Calculated properties

## pair of neutral Ta and Hg atoms in vacuum, b = 0 trajectory on the lowest electronic state found, as a function of relative translational energy
scalar-relativistic LDA results
remark: not checked against measurements
closest-approach distance at 300 eV: 1.012 Å
closest-approach distance at 1000 eV: 0.774 Å
closest-approach distance at 3000 eV: 0.586 Å

## an isolated pair of neutral V and Co atoms, lowest electronic state found, head-on collision, by centre-of-mass energy
scalar-relativistic CCSD(T) results
remark: not checked against measurements
closest-approach distance at 100 eV: 0.891 Å
closest-approach distance at 300 eV: 0.694 Å
closest-approach distance at 1000 eV: 0.511 Å

## pair of neutral Re and Ir atoms in vacuum, b = 0 trajectory on the lowest electronic state found, as a function of relative translational energy
scalar-relativistic r²SCAN results
remark: not checked against measurements
closest-approach distance at 300 eV: 0.995 Å
closest-approach distance at 1000 eV: 0.768 Å
closest-approach distance at 3000 eV: 0.584 Å